Calculated properties

formula  symmetry  case  functional  remark  result
TiVO4  P21/m  (010) surface, 7.3 Å film  GGA-PBEsol  -  magnetic moment per atom 0.2 μ_B/atom
ZnCd₃Te₄  Pmc2₁  Cuᵢ⁰ defect, 32-atom simulation cell, with respect to the elemental phases  PET-OMAD-S (machine-learned potential)  -  ΔEf 1.3 eV
NiZr₂AsP  P6₃/mmc  -  PET-OMat-S (machine-learned potential)  -  bulk modulus B0 146 GPa
Ta₅HfC₆  P3̄m1  V_C⁰ defect (site 2 of 3), 48-atom supercell  r²SCAN  -  mean radial shift ⟨Δr⟩ of the defect's first neighbours (negative if inward) 0.044 angstrom; maximum host-atom displacement 0.048 angstrom
ZnRh₂Mo  P4/mmm  Rh_Zn⁰ defect, 32-atom simulation cell, with respect to the elemental phases  PET-OMAD-S (machine-learned potential)  -  ΔEf 1.3 eV
AlAu₄Y₅  P4/mmm  (101) slab, 10.5 Å thick  HSE  -  theoretical band gap Eg 0.0 eV
Al₃Ir₂Ca₂  C2/m  -  PET-MAD-S 1.6 (machine-learned potential)  -  isotropic shear modulus μ (Hill approximation) 48.10 GPa; Hill Young's modulus EH 120.3 GPa; νH 0.251; longitudinal sound velocity vl (polycrystalline) 4.717 km s⁻¹; aggregate shear-wave velocity VS 2.720 km s⁻¹; θD from the mean sound velocity 331.8 K
PtSn₃S₆Se₂  P3m1  Sb_Se defect (next to 3 Pt), site fraction 1/6  HSE06+D3(BJ)  doubtful: it includes the strain energy of another functional's geometry  ΔE_sub 1.2 eV
InCuS₂  R3m  (112̄0) slab, 3.9 Å thick  LDA  doubtful: it includes the strain energy of another functional's geometry  surface formation energy 0.4 J/m²
Y2Pt4NiGa3  C222  Al substituting for Pt (site 2 of 3), 1 in 12  GGA-PBEsol  -  density of states N(E) averaged over approximately EF ± 0.4 eV 0.578 states/eV per atom
Cd₄BeTe₅  I4̄  Zn_Cd defect, site fraction 1/12  mBEEF  doubtful: it includes the strain energy of another functional's geometry  ΔE_sub 0.1 eV
TaPt  -  (110) film, about 9 Å thick ({11-22} on the underlying hexagonal axes), with Ni for the outermost Pt  HSE  -  theoretical band gap Eg 0.0 eV
CdAg₂SiS₄  Pmn2₁  Hg_Cd defect, site fraction 1/4  HSE  -  length of lattice vector a 7.697 angstrom; lattice parameter b 7.080 angstrom; lattice parameter c 6.616 angstrom; average distance from the dopant site to its 4 nearest neighbors 2.579 angstrom; volume change per atom 0.084 %
CuY₂As₂  P6₃/mmc  (112̄0) slab, 6.1 Å thick  LDA  -  density of states N(E) averaged over approximately EF ± 0.2 eV 0.446 states/eV per atom
Sn₂Ga₂Y₃  C2/m  -  r²SCAN+D3(BJ)  -  E_form -0.8 eV per atom
Fe-langasite Sr₃Fe₃Si₂NbO₁₄  -  B_Si defect, site fraction 1/6  HSE  not the ground state  theoretical largest spacing between adjacent energy levels near the Fermi level 3.235 eV; theoretical highest occupied to lowest unoccupied eigenvalue gap 0.000 eV; total spin magnetic moment of the cell 44 Bohr magnetons; largest local spin magnetic moment μ_spin 4.008 Bohr magnetons